Calculated properties

[PBEsol] H6 Pd1 Sr1 (space group R3̄m), uniaxial strain ∥ [0001]: -0.75%: computed band-gap energy = 1.56 eV
[rev-vdW-DF2] Ca1 Ga2 Se2 Te2 (space group Cccm): computed band-gap energy = 0.90 eV